First-principles data

r2SCAN+rVV10 gives HgGaAlSe$_{4}$ in I$\bar{4}$, #82 a LTC in the direction of easiest heat flow at 300 K from the phonon Boltzmann equation at the r2SCAN level of 2.15 W m-1 K-1.
r2SCAN meta-GGA predicts that Cu2InGaS4 in I-42m has a LTC in the direction of easiest heat flow at 300 K from the phonon Boltzmann equation at the r2SCAN level of 8.81 W m-1 K-1.